## Sr3Ce2PaN6 (space group C2/m)
r²SCAN results
rms atomic displacement of strontium per Cartesian direction at 298 K: 0.081 Å
rms atomic displacement of cerium per Cartesian direction at 298 K: 0.067 Å
rms atomic displacement of protactinium per Cartesian direction at 298 K: 0.056 Å
rms atomic displacement of nitrogen per Cartesian direction at 298 K: 0.089 Å